According to rev-vdW-DF2, the reaction Mo(CH2CHCHCH2)3(g) + 8 O2(g) → Mo(s) + CH2CHCHCH2(g) + 8 CO2(g) + 6 H2(g) (remark: this method missed its lab check, putting depositions too far uphill) has a ΔE_rxn (electronic) of -32.09 eV, a reaction free energy at 200 °C with each gas at 1 bar of -36.55 eV, a reaction free energy at 300 °C with each gas at 1 bar of -37.30 eV and a reaction free energy at 400 °C with each gas at 1 bar of -38.07 eV.